According to DFT (r2SCAN), Sr2PrSbO6(311) surface (space group Fm-3m) (remark: perhaps lowered by a distortion) has a surface energy γ of 1.10 J m-2.
At the DFT (r2SCAN) level, La2Zn5Ga3 (space group Ibam) shows a shear modulus of 52 GPa and a Young's modulus (Y) of 128 GPa.